Simulation summary

TaVCo4 (space group F-43m), -3.6% uniaxial strain along [001], other dimensions held; DFT (LDA); density of states within about 0.2 eV of the Fermi level: 1.687 states/eV per atom; largest spin moment on one atom: 0.000 μB
AuZn (space group R-3m); r2SCAN+rVV10; density of states within about 0.2 eV of the Fermi level: 0.290 states/eV per atom; mean Fermi velocity: 11.47 10⁵ m/s
Li2Si2Sr (space group I4/mmm); DFT (r2SCAN); density of states within about 0.2 eV of the Fermi level: 0.345 states/eV per atom
theta-TaN (space group P-6m2), +1% biaxial strain in the (0001) plane; PBE+SOC; density of states within about 0.2 eV of the Fermi level: 0.023 states/eV per atom
B1 carborundum; DFT (LDA); density of states within about 0.2 eV of the Fermi level: 0.141 states/eV per atom; energy relative to the Pmma structure: 224.8 meV/atom
CoNiSn2 (space group Pmm2), +2.4% uniaxial strain along [100]; DFT (PBE); density of states within about 0.2 eV of the Fermi level: 0.649 states/eV per atom; mean Fermi velocity: 2.710 10⁵ m/s; spin polarisation near the Fermi level: -55.59 %; largest spin moment on one atom: 0.445 μB; energy relative to the unstrained cell: 0.905 meV/atom; uniaxial stress, positive in tension: 0.299 GPa
Mo4NbTi (space group P2/m); DFT (PBEsol); density of states within about 0.2 eV of the Fermi level: 0.760 states/eV per atom
NdLa (space group R-3m), +1.5% biaxial strain in the (0001) plane; DFT (PBEsol); density of states within about 0.2 eV of the Fermi level: 8.090 states/eV per atom; mean Fermi velocity: 0.672 10⁵ m/s; spin polarisation near the Fermi level: 82.53 %; largest spin moment on one atom: 3.520 μB
Heusler TiCo2Mn (space group Fm-3m); rSCAN (remark: doubtful); density of states within about 0.2 eV of the Fermi level: 0.358 states/eV per atom; mean Fermi velocity: 3.978 10⁵ m/s; spin polarisation near the Fermi level: 78.77 %; largest spin moment on one atom: 3.285 μB
V2NbN3 (space group P-6m2), on the lattice of Ta2NbN3; DFT (PBE) (remark: doubtful); density of states within about 0.2 eV of the Fermi level: 0.164 states/eV per atom
NbTe4W (space group P-6m2), -2% uniaxial strain along [11-20]; rev-vdW-DF2; density of states within about 0.2 eV of the Fermi level: 0.617 states/eV per atom; energy relative to the unstrained cell: 3.238 meV/atom; uniaxial stress, positive in tension: -1.775 GPa
BaIrO4Sr (space group I4mm); DFT (LDA); density of states within about 0.2 eV of the Fermi level: 0.524 states/eV per atom
PtAgCu2 (space group R-3m); vdW-DF-C09; density of states within about 0.2 eV of the Fermi level: 0.368 states/eV per atom
antifluorite dirhodium phosphide; DFT (r2SCAN); density of states within about 0.2 eV of the Fermi level: 0.303 states/eV per atom; mean Fermi velocity: 8.995 10⁵ m/s; Young's modulus (Hill average): 244.3 GPa; elastic constant C11: 512.8 GPa; elastic constant C12: 111.3 GPa; elastic constant C44: 50.75 GPa
CoCuNb2Sn2 (space group P3m1), +1.5% uniaxial strain along [1-100]; DFT (PBEsol); density of states within about 0.2 eV of the Fermi level: 0.817 states/eV per atom; energy relative to the unstrained cell: 1.558 meV/atom; uniaxial stress, positive in tension: 1.761 GPa
InLi3 (space group Fm-3m); DFT (PBEsol); density of states within about 0.2 eV of the Fermi level: 0.404 states/eV per atom; mean Fermi velocity: 8.373 10⁵ m/s
AuCuSn2 (space group P-3m1); LAK; density of states within about 0.2 eV of the Fermi level: 0.297 states/eV per atom; mean Fermi velocity: 12.22 10⁵ m/s
AuBiHg2 (space group F-43m); r2SCAN+rVV10 (remark: doubtful: the k-mesh, or the interpolation on it, may be too coarse); density of states within about 0.2 eV of the Fermi level: 0.518 states/eV per atom; mean Fermi velocity: 8.163 10⁵ m/s
B3GaN2Sb2 (space group Pmm2); PW91; density of states within about 0.2 eV of the Fermi level: 0.107 states/eV per atom
CIn2Mn6N (space group P4/mmm), -1.5% biaxial strain in the (001) plane; DFT (PBE); density of states within about 0.2 eV of the Fermi level: 0.777 states/eV per atom; spin polarisation near the Fermi level: -24.98 %; largest spin moment on one atom: 1.479 μB
GePb2Sn (space group P-4m2), -2% uniaxial strain along [110]; DFT (r2SCAN); density of states within about 0.2 eV of the Fermi level: 0.170 states/eV per atom; mean Fermi velocity: 6.664 10⁵ m/s; energy relative to the unstrained cell: 1.179 meV/atom; uniaxial stress, positive in tension: -0.566 GPa
BaH4Pb (space group P-6m2); WC; density of states within about 0.2 eV of the Fermi level: 0.050 states/eV per atom
Ag3Ni3Sn2 (space group Pmm2), +1% biaxial strain in the (010) plane, other dimensions held; DFT (PBE); density of states within about 0.2 eV of the Fermi level: 0.642 states/eV per atom
NbO4Ti (space group I-4m2); DFT (r2SCAN); density of states within about 0.2 eV of the Fermi level: 0.440 states/eV per atom; spin polarisation near the Fermi level: 77.11 %; largest spin moment on one atom: 0.487 μB